DFT-HSE06 run on GaAl7N8 (space group Cm), interstitial C, an ordered alloy finished: shortest C–N separation, defect charge +4 = 1.37 angstrom, shortest C–N separation, defect charge +2 = 1.17 angstrom, shortest C–N separation, defect charge +1 = 1.23 angstrom, shortest C–N separation, defect charge 0 = 1.31 angstrom, shortest C–N separation, defect charge -1 = 1.40 angstrom, shortest C–N separation, defect charge -2 = 1.49 angstrom
DD-RSH-CAM run on monoclinic YAl3N4 (space group #8), C(N) center, ordered alloy, lattice site 2a, coordination shell Al ×2, Y ×2 at avg. 1.99 Å (remark: this charge state isn't settled) finished: shortest C–N separation, defect charge +5 = 1.17 angstrom, off-centre displacement of the C atom at charge +5 = 2.23 angstrom, shortest C–N separation, defect charge +4 = 1.17 angstrom, off-centre displacement of the C atom at charge +4 = 2.41 angstrom, shortest C–N separation, defect charge +3 = 1.17 angstrom, off-centre displacement of the C atom at charge +3 = 2.43 angstrom
DD-RSH-CAM run on monoclinic InAl7N8 (space group #8), C(N) center, ordered alloy, Wyckoff position 2a, coordinated by 4 Al at an average distance of 1.92 Å (remark: this charge state isn't settled) finished: shortest C–N separation, defect charge +5 = 1.16 angstrom, off-centre displacement of the C atom at charge +5 = 0.23 angstrom, shortest C–N separation, defect charge +4 = 1.24 angstrom, off-centre displacement of the C atom at charge +4 = 0.14 angstrom, shortest C–Al separation, defect charge +1 = 2.00 angstrom, off-centre displacement of the C atom at charge +1 = 0.12 angstrom